Calculated properties

At the PBEsol level, a neutral missing Zr atom in rhombohedral ordered Hf₀.₅Zr₀.₅Se₂ [#166] (24-atom supercell, elemental reference states) shows a ΔEf of 2.64 eV. According to LDA, a neutral missing Al atom (site 2 of 2) in orthorhombic lanthanum aluminum oxide [#63] (30-atom supercell) has a total magnetic moment per cell of 3 μB and a largest local spin magnetic moment μ_spin of 0.404 μB. At the PBE level, rock-salt YN [Fm-3m] shows a lattice parameter a of 4.906 Å, a D_calc of 5.790 g/cm^3, a mean nearest-neighbor separation of 2.453 Å and a shortest interatomic distance of 2.453 Å. Experimentally, it has a = 4.894 Å (B1) and a density of 5.9 g/cm³. According to PBEsol, Cl replacing O (next to 2 Zr) in tetragonal Ba₂ZrNbO₆ [#123] (8.33% Cl-doped) has a c lattice constant of 8.353 Å, an average of the 2 shortest interatomic distances from the doping site of 2.468 Å and a ΔV_atom/V_atom of 4.801 %. At the PBE0@PBE level, a (010) slab of orthorhombic ordered Sn₀.₅Si₀.₅O₂ [#65] (t_film = 15.9 Å) shows an ionisation energy of 8.81 eV. At the r2SCAN+rVV10 level, a neutral Nb vacancy in 1T-NbS2 [P-3m1] (under +1% of biaxial strain in the (0001) plane, 27-atom cell) shows a DOS near EF (about ±0.4 eV) of 0.361 states/eV per atom. At the PBE level, the (100) surface of WPt3 [I4/mmm] (3.9 Å film) shows an electron work function of 5.50 eV. According to PBE, a (101) slab of tetragonal dinickel boride [#140] (t_film = 8.1 Å) has a specific surface energy of 2.25 J/m^2. At the PBE level, a neutral missing Si atom in MnP-type palladium monosilicide [#62] (32-atom supercell) shows a DOS near EF (about ±0.4 eV) of 0.266 states/eV per atom. According to r2SCAN+D3(BJ), a neutral missing S atom (site 3 of 4) in trigonal HfSnS₄ [#156] (24-atom supercell) (remark: doubtful: the moment doesn't fit the electron count, so bands are partly filled on this k-mesh) has a total magnetic moment per cell of 1.38 μB and a largest local spin magnetic moment μ_spin of 0.199 μB. According to PBE, a neutral F vacancy (site 3 of 3) in MgMn3F8 [Immm] (24-atom cell) (remark: doubtful) has a total magnetic moment per cell of 10.95 μB. At the PBEsol level, Ga replacing Zn (site 2 of 2) in monoclinic ordered Mg₀.₅Zn₀.₅S₀.₇₅Se₀.₂₅ [#8] (12.5% Ga-doped, at a (101̄0) biaxial strain of +1.6% (ordered structure's axes)) shows a lattice parameter a of 6.773 Å, a b lattice parameter of 3.984 Å, a c lattice constant of 13.16 Å, an average of the 4 shortest interatomic distances from the doping site of 2.469 Å and a ΔV_atom/V_atom of 0.990 %. According to PBEsol, S substituting for C (site 2 of 3) in WTi4C5 [R-3m] (5% S) has a DOS near EF (about ±0.4 eV) of 0.293 states/eV per atom. According to RPBE, Ca replacing La in hexagonal LaRu₃Si₂ [#191] (on 1 of 6 sublattice sites) (remark: doubtful: it includes the strain energy of another functional's geometry) has a substitutional energy of 0.48 eV. At the SevenNet-0+D3(BJ) (machine-learned potential) level, InTe [R3m] shows a formation energy of -0.28 eV per atom. As measured, InTe (I4/mcm) has a formation enthalpy of -17.2 kcal/mol, or -0.373 eV/atom (298 K). According to PBEsol, L12 PtNi3 [Pm-3m] (remark: doubtful) has a ⟨vF⟩ of 2.255 10⁵ m/s. According to PET-OMat-S (machine-learned potential), a neutral Al-on-In antisite in Cu2InAlO4 [P-3m1] (32-atom cell, from the pure elements) has a ΔEf of -4.07 eV. According to PET-OMAD-S (machine-learned potential), orthorhombic RbAg₂I₃ [#63] has a Hill-averaged shear modulus GH of 6.09 GPa, a Young's modulus (Voigt–Reuss–Hill average) of 15.46 GPa, a highest zone-center phonon frequency of the computed cell of 158.8 cm-1, a Voigt-Reuss-Hill Poisson ratio ν_VRH of 0.270, a polycrystalline P-wave velocity of 1.956 km/s and an aggregate shear-wave velocity VS of 1.097 km/s. At the PBE level, Cl replacing S (site 1 of 4) in monoclinic Cd₂Be₃S₄Te [#8] (on 1 of 12 sublattice sites) shows a lattice parameter a of 6.556 Å, a b lattice parameter of 3.838 Å, a c lattice constant of 16.63 Å, an average of the 4 shortest interatomic distances from the doping site of 2.660 Å and a ΔV_atom/V_atom of 2.421 %. At the PBE+D4 level, a sheet of delta-GaSe [P63mc] (2 layers) shows a conduction-band effective mass of 0.14 m_e. At the PBE+D3(BJ) level, Zn replacing In in hexagonal indium monosulfide [#194] (on 1 of 16 sublattice sites) (remark: doubtful: the moment doesn't fit the electron count, so bands are partly filled on this k-mesh) shows a total magnetic moment per cell of 0.556 μB and a largest local spin magnetic moment μ_spin of 0.030 μB. At the LAK level, CoNiAsP [Pmm2] (remark: doubtful: it includes the strain energy of another functional's geometry) shows an enthalpy of mixing ΔH_mix from the Pmma end members CoNiAs₂ and CoNiP₂ of 15.73 meV atom⁻¹. At the PBE level, Pb replacing Al (site 2 of 2) in orthorhombic ordered Sc₀.₂₅Al₀.₇₅N [#25] (on 1 of 12 sublattice sites) shows a lattice parameter a of 3.248 Å, a b lattice parameter of 6.468 Å, a c lattice constant of 4.598 Å, an average of the 4 shortest interatomic distances from the doping site of 2.276 Å and a ΔV_atom/V_atom of 4.222 %. At the PET-OMAD-S (machine-learned potential) level, the (110) surface of zinc-blende TiC [F-43m] (11.6 Å film) shows a specific surface energy of 1.95 J/m^2. Measurements on TiC (Fm-3m) find a mean surface energy of 1.19 J/m² (polycrystal). According to MACE-MPA-0 (machine-learned potential), Ba3SrZr2Sn2O12 [I4mm] has a highest zone-center phonon frequency of the computed cell of 767.2 cm-1. According to LDA, a (110) slab of cubic FeGa [#221] (t_film = 8.1 Å) has a magnetization M of 1.02 Bohr magnetons per atom. According to LDA, orthorhombic Ca₈BiSb₃O₂ [#38] has a volume of 24.3 Å³/atom. At the PBEsol level, monoclinic ordered Sc₀.₅Al₀.₂₅In₀.₂₅N [#10] shows a lattice parameter a of 5.351 Å, a b lattice parameter of 3.157 Å and a c lattice constant of 5.469 Å. At the r²SCAN level, a (001) slab of orthorhombic YGe₃ [#63] (t_film = 3.9 Å) shows a DOS near EF (about ±0.2 eV) of 0.369 states/eV per atom. At the MACE-MPA-0 (machine-learned potential) level, a (100) slab of tetragonal GeSc₂Te₄ [#119] (t_film = 8.9 Å) shows a specific surface energy of 0.21 J/m^2. At the r²SCAN level, monoclinic Sc₂AlN₃ [#12] shows a conduction-band effective mass of 0.35 m_e. According to HSE06, a neutral Cs vacancy (4-fold site) in Cs2Se [Pnma] (24-atom cell) has a calculated largest energy gap near the Fermi level of 2.529 eV, a calculated highest occupied to lowest unoccupied eigenvalue gap of 0.244 eV, a total magnetic moment per cell of 1 μB and a largest local spin magnetic moment μ_spin of 0.116 μB.